Simulation summary

Ge5Se3Te2 [R-3m]
functional: MACE-MPA-0 (machine-learned potential)
volume per atom: 24.3 Å3/atom

Cd5Al2 [C2/c]
functional: DFT (PBEsol)
density of states within about 0.4 eV of the Fermi energy: 0.343 states/eV per atom